* zinc-blende GaAs(110) slab, 10.0 Å slab: HSE06@PBE ionization energy 5.28 eV; vs lab value: ionisation energy 5.5 eV (zinc blende, single crystal, (110) face, cleaved in UHV)
* Na2MnCl4(010) slab in Pbam, 17.6 Å slab: DFT (PBEsol) ionization energy 5.17 eV